Computed values

interstitial hydrogen in amorphous indium gallium zinc oxide (In:Ga:Zn = 3:1:1), structure 3, 168 atoms per cell by r2SCAN + transition-state theory (remark: a learned potential made the glass; not checked against measurements) -> proton-to-deuteron diffusion coefficient ratio at 100 °C 1.6, proton-to-deuteron diffusion coefficient ratio at 200 °C 1.4
Zr_Si defect near the orthorhombic Hf0.5Zr0.5O2(100)/amorphous SiO2 interface, d = 1.1 Å from interface 1 into a-SiO2, local coordination 4 × O by HSE (remark: one site in one model; a metastable level; involves a charge at which the stack's own anions bond to each other; this method missed its lab check; includes rebonding) -> vertical +2 → +1 transition level above the valence band maximum of orthorhombic Hf0.5Zr0.5O2 5.42 eV, relaxation energy after the vertical transition from charge +2 to +1 3.55 eV, ΔQ = (Σ mi ΔR_i²)^½ between charge states +2 and +1 5.2 amu^½ Å